First-principles data

Task: estimate the GGA-PBEsol result for the band of the Si-O stretch of OH bonded to Si (mixed with the bend of OH bonded to Si; motion of the slab's own bonds; the lower in wavenumber of 2 such; 2 modes per cell) at the reacting site after the step Ru(chd)(CO)3 → Ru(chd)(CO)2* + CO (chd = 1,3-cyclohexadiene) on alpha-cristobalite SiO₂ (101) surface carrying 4.9 × 10¹⁴ single silanols/cm² (1.6 nm² per periodic cell) (remark: not checked against measurements; the product may have lower forms).
Answer: out-of-plane IR intensity per cell 100 km/mol

Q: What does r2SCAN+rVV10 give for the band of the rock of NH2 bonded to Si (mixed with the Si-N stretch of NH bonded to Hf and Si; the lower in wavenumber of 2 such; one mode per cell) at the reacting site after the step N-H* + HfCp(NMe2)3 → N-Hf(C5H5)(NMe2)2* + HNMe2 on β-Si3N4(0001) with 6.0 NH2 and 6.0 NH per nm² (1.5 nm² cell) (remark: not checked against measurements; the product may have lower forms)?
A: The out-of-plane IR intensity per cell is 89 km/mol.

Task: estimate the r2SCAN+rVV10 result for the band of the symmetric C-H stretch of CH3 bonded to Si (one mode per cell) at the reacting site after the step SiH3CH3(g) → SiH2CH3* + H* (at two bonded surface atoms (bare Si and bare Si)) on (110)-oriented silicon with hydrogen surface termination outside the reaction site (1.3 nm² per periodic cell) (remark: not checked against measurements; the product may have lower forms).
Answer: out-of-plane IR intensity per cell 1.9 km/mol